DFT results

DFT-PBE run on Cs2BrCl (space group P4/mmm) finished: formation energy referenced to the Pm-3m phases of CsBr and CsCl = 6.713 meV/atom